Simulation summary

Crystal	Symmetry	System	Functional	Remark	Result
tetragonal K3TaO8	I-42m	-1.6% (001) biaxial strain	DFT (PBEsol)	doubtful	hole mass (harmonic mean over directions) 3.498 m_e
tetragonal Na4MgTe2Cl2	I4/mmm	-	DFT (LDA)	-	theoretical band gap 0.5 eV
RhCo4Ni2	R3m	-1.5% biaxial strain in the (0001) plane	DFT (PBE)	-	density of states within about 0.2 eV of the Fermi level 1.228 states/eV per atom; spin polarisation near the Fermi level -59.78 %; largest spin moment on one atom 1.851 μB; energy relative to the unstrained cell 7.773 meV/atom; mean in-plane stress, positive in tension -7.566 GPa
tetragonal YCd4PO4	P4/mmm	-	DFT (PBE)	-	bulk modulus 87 GPa
rhombohedral InGaAl2O6	R3	uniaxial strain ε = +1% along [0001]	RPBE	-	energy relative to the unstrained cell 0.881 meV/atom; uniaxial stress, positive in tension 2.669 GPa
anti-K2NiF4-type Ca4Sb2O	-	-1% (001) biaxial strain	WC	-	theoretical smallest direct gap 1.081 eV
trigonal InBN2	P3m1	-	DFT (PBEsol)	-	hole mass (harmonic mean over directions) 0.379 m_e
Tl2NiAsO4	P21	-	PBE+U	-	lattice constant a 6.317 Å; lattice constant b 5.330 Å; lattice constant c 9.098 Å; β of the conventional cell 101.6 °
tetragonal TaSbO5	I4mm	at p = 3 GPa	PET-OMat-S (machine-learned potential)	-	volume 18 Å³ per atom
rhombohedral K4ZnBiAs	R3m	-0.5% (10-10) biaxial strain	DFT (PBE)	-	volume 42 Å³ per atom
orthorhombic Fe4O3F5	Amm2	uniaxial strain ε = -1.5% along [010]	DFT (PBEsol)	doubtful	density of states within about 0.4 eV of the Fermi level 0.392 states/eV per atom; spin polarisation near the Fermi level -6.62 %
rhombohedral InBP2	R3m	at p = 6 GPa	DFT (PBEsol)	-	change in volume -6.898 %
tetragonal RuNiAl2	P4/mmm	-0.8% (001) biaxial strain	DFT (PBEsol)	-	lowest optical phonon at the zone centre (negative if imaginary) 175.8 cm⁻¹
Si2GeSn	P3m1	+2.4% biaxial strain in the (11-20) plane	RPBE	-	density of states within about 0.2 eV of the Fermi level 0.200 states/eV per atom
trigonal Mg5ZnO6	P31m	at p = 15 GPa	HSE06@PBE	-	theoretical band gap 4.4 eV
hexagonal ZrNbN2	P-6m2	-	SCAN	-	density of states within about 0.2 eV of the Fermi level 0.383 states/eV per atom; mean Fermi velocity 4.238 10⁵ m/s